Computed values

Formula	Space group	System	Functional	V_N formation energy (RPA-corrected) [eV]
LaRuSiN	P4/nmm	neutral N vacancy	r²SCAN with the RPA's correction	2.31
Nb3SiN	Cmcm, orthorhombic	V_N^0	r²SCAN with the RPA's correction	2.20